compound & system & theory & remark & dissociation energy at 0 K [eV] \\
\hline
the gas-phase dissociation Mo(OH)4⁻ → Mo(OH)3 + OH⁻ & - & ωB97M-V//ωB97X-D3(BJ) & not checked against measurements; a ground state's spin is unsure & 2.73 \\
the gas-phase dissociation RuOF4⁻ → RuOF3 + F⁻ & - & ωB97M-V//ωB97X-D3(BJ) & not checked against measurements; a ground state's spin is unsure & 3.94 \\
unimolecular decomposition of isolated TeF⁺ to Te and F⁺ & - & ωB97M-V//ωB97X-D3(BJ) & not checked against measurements & 11.74 \\
removal of one neutral NC4H8 fragment from the free SnCl3(NC4H8)⁻ ion to leave SnCl3⁻ & ligand: pyrrolidino & ωB97M-V//ωB97X-D3(BJ) & not checked against measurements & 0.38 \\
the gas-phase dissociation FeH2(CO)4⁻ (rearranged) → FeH(CO)4 + H⁻ & - & ωB97M-V//ωB97X-D3(BJ) & not checked against measurements; far from the other functionals & 2.35 \\
the gas-phase dissociation MoCp(CO)(NO)⁺ → MoCp(NO)⁺ + CO & - & ωB97M-V//ωB97X-D3(BJ) & not checked against measurements; the double hybrid and the other functionals disagree; spin-contaminated & 1.41 \\
gas-phase fragmentation [CrOF4]⁺ (rearranged structure) → [CrF4]⁺ + O & - & ωB97M-V//ωB97X-D3(BJ) & not checked against measurements; the double hybrid and the other functionals disagree; spin-contaminated & 1.01 \\
the gas-phase dissociation In(O2CH)2⁺ → In(O2CH)⁺ + O2CH & - & ωB97M-V//ωB97X-D3(BJ) & not checked against measurements & 3.88 \\
the gas-phase dissociation GeMe2(OMe)⁻ → GeMe(OMe) + CH3⁻ & - & ωB97M-V//ωB97X-D3(BJ) & not checked against measurements & 2.99 \\
gas-phase dissociation MoCpCl(CO)3⁻ → MoCl(CO)3 + Cp⁻ & - & ωB97M-V//ωB97X-D3(BJ) & not checked against measurements & 3.14 \\
the gas-phase dissociation NiI(NH2)⁻ → NiI⁻ + NH2 & - & ωB97M-V//ωB97X-D3(BJ) & not checked against measurements; a ground state's spin is unsure & 3.66 \\
gas-phase dissociation n-C4F9⁺ → 1-C4F8 + F⁺ & parent molecule: nonafluorobutyl radical & ωB97M-V//ωB97X-D3(BJ) & not checked against measurements & 11.02 \\
unimolecular decomposition of the isolated GaCl3(NH3) cation to GaCl3 + NH3⁺ & - & ωB97M-V//ωB97X-D3(BJ) & not checked against measurements & 1.16 \\
gas-phase dissociation PH(CF3)⁺ (rearranged) → PH + CF3⁺ & - & ωB97M-V//ωB97X-D3(BJ) & not checked against measurements & 3.62 \\
gas-phase dissociation Ir(NMe2)3⁺ → Ir(NMe2)2 + NMe2⁺ & - & ωB97M-V//ωB97X-D3(BJ) & not checked against measurements; a ground state's spin is unsure; the ion is taken intact, though it has a lower isomer & 4.99 \\
the gas-phase dissociation SBr2⁺ → SBr⁺ + Br & - & ωB97M-V//ωB97X-D3(BJ) & not checked against measurements & 2.23 \\
gas-phase dissociation [(InH3)2]⁺ (in loosely held pieces) → InH3⁺ (as loosely held pieces) + InH3 & - & ωB97M-V//ωB97X-D3(BJ) & not checked against measurements & 2.63 \\
gas-phase dissociation TaCl4(NMe2)⁻ → TaCl4 + NMe2⁻ & - & ωB97M-V//ωB97X-D3(BJ) & not checked against measurements & 4.81 \\
gas-phase dissociation Ag(MeCp)⁻ → Ag + MeCp⁻ & - & ωB97M-V//ωB97X-D3(BJ) & not checked against measurements & 1.04 \\
gas-phase reaction LaBr3⁻ → LaBr2⁻ + Br & - & ωB97M-V//ωB97X-D3(BJ) & not checked against measurements & 4.86 \\
gas-phase elimination of atomic hydrogen from AlH(NH2)2⁺ yielding Al(NH2)2⁺ & - & ωB97M-V//ωB97X-D3(BJ) & not checked against measurements & 1.10 \\
gas-phase dissociation Mo(iPrCp)H2⁻ → Mo(iPrCp)H + H⁻ & - & ωB97M-V//ωB97X-D3(BJ) & not checked against measurements; a ground state's spin is unsure & 3.17 \\
gas-phase dissociation SeMe(vinyl)⁺ → Se(vinyl) + CH3⁺ & - & ωB97M-V//ωB97X-D3(BJ) & not checked against measurements & 4.29 \\
gas-phase reaction CBr2I⁻ → CBrI + Br⁻ & - & ωB97M-V//ωB97X-D3(BJ) & not checked against measurements & 1.44 \\